| Compound | Space group | Method | Formation energy [eV/atom] |
|---|---|---|---|
| Y3RhZn2 | P4/mmm, no. 123 | r²SCAN | -0.57 |
| AgCuC2 | C2/m, no. 12 | r²SCAN | 1.84 |